crystal	symmetry	case	method	result
Sc3MgO	Pm-3m	(111) surface plane	DFT-r2SCAN	γ_surf 1.35 J m-2
Sc10Ge3Te3	P-62m	-	DFT-r2SCAN	ΔE_f -0.92 eV per atom